Calculated properties

C40 niobium disilicide (P6_222), dilute Rh impurity by r2SCAN -> heat of solution of Rh on Nb's site -0.54 eV, heat of solution of Rh on Nb's site at saturation 1.18 eV, change of volume by one atom of Rh on Nb's site -4.7 Å³, binding energy of Rh on Nb's site with a vacancy 0.79 eV